Calculated properties

We ran PET-OMAD-S (machine-learned potential) on Sc3In2N5(010) surface [Immm, #71] (4.6 Å slab) and found that its specific surface energy is 1.03 J m-2. We ran PBEsol on Li2HOI(001) surface [Pnma, #62] (13.0 Å slab) and found that its electron affinity (EA) is 1.98 eV. When WCrGe2Si2(010) surface [Amm2, #38] (9.1 Å slab) is calculated with PBEsol (remark: doubtful: it includes the strain energy of another functional's geometry), the specific surface energy is 2.08 J m-2. We ran PET-MAD-S 1.6+D3(BJ) (machine-learned potential) on Sb7AsS12 [Pm] and found that its V/N is 24.2 Å³/atom. We ran r2SCAN on AgAl3 [P2/c, #13] and found that its V/N is 16.4 Å³/atom. When the (010) surface of marcasite FeTe2 [Pnnm] (12.3 Å film) is calculated with PBEsol, the electronic DOS in a window of about ±0.2 eV centered on the Fermi energy is 0.745 states/eV per atom, the near-EF spin polarization is -46.43 % and the maximum spin magnetic moment on a single atom is 1.461 μB. We ran PBEsol on RuNiAl2 [P4/mmm, #123] and found that its V/N is 12.6 Å³/atom. We ran PBE+D3(BJ) on a 2D slab of MoSSe [Imm2, #44] (1 ML) and found that its energy of cleavage is 0.54 J m-2. When Pt3TeSe5 [P3m1, #156] is calculated with rVV10 (remark: doubtful: it includes the strain energy of another functional's geometry), the E_form is -0.33 eV atom⁻¹. When Al2B2As3Sb(010) surface [Cm, #8] (9.3 Å slab) is calculated with PBEsol+D3(BJ), the calculated lowest direct bandgap is 0.681 eV. When the Cl_S defect (site 5 of 6) in Sb4S3Se3 [Pm, #6] (1 of 12 replaced) is calculated with SevenNet-0+D3(BJ) (machine-learned potential), the substitution energy is -0.71 eV. We ran r2SCAN on a 2D slab of GaS and found that its VBM depth below vacuum is 6.46 eV. When InGaAl2N4 [Pm] is calculated with LAK, the V/N is 12.1 Å³/atom. When the neutral v_Te defect (next to 3 Ga) in InGa3Te2Se2 [P3m1, #156] (32-atom host supercell) is calculated with PBE+D3(BJ), the average outward displacement of the defect's nearest neighbors is -0.236 Å and the greatest distance moved by any host atom is 0.248 Å. We ran PBE+D3 on AgCuZn2(110) surface [P4/mmm, #123] (4.3 Å slab) (remark: doubtful: it includes the strain energy of another functional's geometry) and found that its specific surface energy is 1.50 J m-2. When the (110) surface of zinc-blende SiGe [F-43m] (9.8 Å film, hydrogen-capped) is calculated with PBEsol, the electron affinity (EA) is 3.49 eV. We ran HSE06 on the Sb_Se defect (next to 3 In) in InGaSe2 [R3m, #160] (12.5% Sb doping) and found that its calculated max. energy gap near EF is 0.802 eV and its calculated occupied-unoccupied gap is 0.000 eV. We ran PBE on Sc2GaAlO6 [R3, #146] and found that its average electron effective mass is 0.54 m0. We ran SevenNet-l3i5 (machine-learned potential) on Au3AsS3 [R3c] and found that its V/N is 23.3 Å³/atom. We ran PBE on Sn substituting for Hf in HfC [P63/mmc] (1 in 16) and found that its cell length a is 3.861 Å, its cell length c is 4.654 Å, its average distance from the impurity site to the 5 nearest atoms is 2.322 Å and its relative variation of the volume per atom is 0.243 %. When AcN(10-10) surface [P63mc, #186] (14.7 Å slab) is calculated with PET-OMat-S (machine-learned potential), the specific surface energy is 0.61 J m-2. When PtNiCu2 [C2/m] is calculated with PBEsol, the V/N is 12.1 Å³/atom. We ran rev-vdW-DF2 on Hf2TiN3(001) surface [Immm, #71] (4.7 Å slab) and found that its E_vac − EF is 3.80 eV. We ran PBE on the Zn_Al defect in zinc-blende AlP (1 of 16 replaced) (remark: doubtful) and found that its substitution energy is 1.57 eV. We ran PBEsol on the (100) surface of Co2NiSi6 [I4/mmm] (7.6 Å film) (remark: doubtful: it includes the strain energy of another functional's geometry) and found that its specific surface energy is 1.90 J m-2. When MgAgAs-type TiPtGe is calculated with HSE06, the calculated bandgap is 1.65 eV. We ran MACE-MPA-0 (machine-learned potential) on the (001) surface of rock-salt SnAs [Fm-3m] (11.4 Å film) and found that its specific surface energy is 0.30 J m-2. We ran PBEsol on the (100) surface of SrCuNiAs2 [I-4m2] (8.3 Å film) and found that its electronic DOS in a window of about ±0.2 eV centered on the Fermi energy is 0.444 states/eV per atom. When the Sb_Te defect in Sn2S3Te [P3m1, #156] (1 of 4 replaced) is calculated with PBE+D3(BJ), the cell length a is 3.732 Å, the cell length c is 12.45 Å, the average distance from the impurity site to the 3 nearest atoms is 2.852 Å and the relative variation of the volume per atom is 1.790 %. When a 2D slab of SnHf2Se6 is calculated with PBEsol, the E_form is -0.96 eV atom⁻¹. We ran r2SCAN on rock-salt LaSe(110) surface (6.4 Å slab) and found that its E_vac − EF is 2.28 eV. We ran r2SCAN on a 2D slab of In3Al2GaSe6 (remark: doubtful) and found that its electron affinity (EA) is 4.24 eV.